Calculated properties

Compound & Case & Method & Remark & log K_eq at 25 °C \\
\hline
complexation of aqueous Hf(OH)4(H2O)2 by C6H6O3 to form Hf(C6H5O3)(OH)3(H2O) plus 2 H2O & ligand, in any protonation state: maltolate & ωB97M-V/C-PCM//B3LYP-D4 with no outer waters & not checked against measurements, and ωB97M-V/SMD's mean absolute error on binding constants is 9.3 log units & 9.3 \\
reaction [TaO(C2H4NO2)(OH)3]⁻ + C2H5NO2 ⇌ [TaO(C2H4NO2)2(OH)2]⁻ + H2O in aqueous solution & ligand, in any protonation state: glycinate & DLPNO-CCSD(T)/CBS//B3LYP-D4 plus ωB97M-V/SMD solvation with no outer waters & not checked against measurements, and ωB97M-V/SMD's mean absolute error on binding constants is 9.3 log units & -0.2 \\
exchange equilibrium [Hf(OH)6]^2- + C2H6O2 <=> [Hf(C2H5O2)(OH)5]^2- + H2O in aqueous medium & ligand, in any protonation state: ethylene glycol & PBE0-D3(BJ)/SMD//B3LYP-D4 with 12 explicit outer waters & not checked against measurements, and ωB97M-V/SMD's mean absolute error on binding constants is 2.5 log units; a structure keeps a stray imaginary mode & 1.6 \\
complexation of aqueous Zr(OH)4(H2O)2 by C4H6O4 to form Zr(C4H4O4)(OH)2(H2O)2 plus 2 H2O & ligand, in any protonation state: succinate & r2SCAN-D4/SMD//B3LYP-D4 with 12 explicit outer waters & not checked against measurements, and ωB97M-V/SMD's mean absolute error on binding constants is 2.5 log units & 2.5 \\
complexation reaction [NbO(H2PO4)(OH)2(H2O)2] + H3PO4 ⇌ [NbO(H2PO4)2(OH)(H2O)2] + H2O in aqueous medium & ligand, in any protonation state: phosphate & PBE0-D3(BJ)/SMD//B3LYP-D4 with no outer waters & not checked against measurements, and ωB97M-V/SMD's mean absolute error on binding constants is 9.3 log units & 6.9 \\
formation of [TiO(C6H5NO2)(H2O)4]²⁺ from [TiO(H2O)5]²⁺ and C6H5NO2 in aqueous solution with release of H2O & ligand, in any protonation state: picolinate & LC-ωPBE-D3(BJ)/SMD//B3LYP-D4 with no outer waters & not checked against measurements, and ωB97M-V/SMD's mean absolute error on binding constants is 9.3 log units & 4.1 \\
1:1 reaction of aqueous [MoO4]²⁻ with dissolved C7H6O3 yielding [MoO3(C7H4O3)(H2O)]²⁻ & ligand, in any protonation state: salicylate & ωB97M-V/SMD//B3LYP-D4 with 12 explicit outer waters plus a DLPNO-CCSD(T) correction found without them & not checked against measurements, and ωB97M-V/SMD's mean absolute error on binding constants is 2.5 log units & 5.5 \\
exchange equilibrium [Hf(OH)6]^2- + C6H6O3 <=> [Hf(C6H5O3)(OH)5]^2- + H2O in aqueous medium & ligand, in any protonation state: maltolate & r2SCAN-D4/SMD//B3LYP-D4 with 12 explicit outer waters & not checked against measurements, and ωB97M-V/SMD's mean absolute error on binding constants is 2.5 log units; a structure keeps a stray imaginary mode & 5.5 \\
reaction [Ge(OH)5]⁻ + C6H6O ⇌ [Ge(C6H5O)(OH)4]⁻ + H2O in aqueous solution & ligand, in any protonation state: phenolate & PBE0-D3(BJ)/SMD//B3LYP-D4 with 12 explicit outer waters & not checked against measurements, and ωB97M-V/SMD's mean absolute error on binding constants is 2.5 log units & 0.5 \\